Computed values

Ba3SiO (Pm-3m, No. 221) by r2SCAN+rVV10 → elastic constant C11 89.8 GPa, elastic constant C12 22.7 GPa, elastic constant C44 26.6 GPa